First-principles data

monoclinic HfO2 (P21/c), Tc on Hf's site, charge -2, spin 1/2, about C1 symmetry, nucleus: Hf with 7 O at 2.00 to 2.25 Å, 3.28 Å from the atom with the most spin by PBEsol on HSE06 geometries (remark: hardly checked against measurements for such a metal; the isotropic part lacks core polarization) => isotropic ¹⁷⁷Hf hyperfine coupling a 8.33 MHz, axial ¹⁷⁷Hf hyperfine coupling b (A∥ = a + 2b) 0.38 MHz
ordered Hf<sub>0.5</sub>Zr<sub>0.5</sub>O<sub>2</sub> (Pc), H<sub>i</sub>–Ti<sub>Hf</sub> pair, polar orthorhombic phase, Hf and Zr in alternate (001) planes, charge -2, spin 1/2, about C1 symmetry, nucleus: Hf with 1 H at 1.98 Å and 7 O at 2.06 to 2.49 Å, 3.61 Å from the atom with the most spin by PBEsol on HSE06 geometries (remark: hardly checked against measurements for such a metal; the isotropic part lacks core polarization) => isotropic ¹⁷⁷Hf hyperfine coupling a 1.24 MHz, axial ¹⁷⁷Hf hyperfine coupling b (A∥ = a + 2b) 0.12 MHz
hafnon (HfSiO<sub>4</sub>), vanadium replacing Hf, charge -2, spin 3/2, about C2v symmetry, nucleus: Hf with 8 O at 2.06 to 2.31 Å, 3.44 Å from the atom with the most spin, mean of 2 alike by r2SCAN on HSE06 geometries (remark: hardly checked against measurements for such a metal; the isotropic part lacks core polarization) => isotropic ¹⁷⁷Hf hyperfine coupling a 1.75 MHz, axial ¹⁷⁷Hf hyperfine coupling b (A∥ = a + 2b) 0.10 MHz